| Crystal | Space group | Method | Mean free path of electrons at 300 K in r2SCAN [nm] |
|---|---|---|---|
| Sc5PS4 | Immm, orthorhombic | phonons alone in r2SCAN, at 300 K | 4.2 |